With HSE, we obtain for VLi3Cl6 (C2, monoclinic) a theoretical band gap of 2.91 eV. Calculations on V3Sr3Sb2O14 (P-1, triclinic) with r2SCAN with the gap of HSE06, with independent particles yield a film's extinction coefficient k at 365 nm of 0.16 and a film's refractive index n at 365 nm of 2.34.